Simulation summary

[HSE06] AgZnGa, (11-20) film, about 9 Å thick, with Cu for the outermost Ag: calculated band gap = 0.00 eV
[HSE06] NbNiSi2Zr [C2/m], (001) facet, 8.2 Å thick film: calculated band gap = 0.00 eV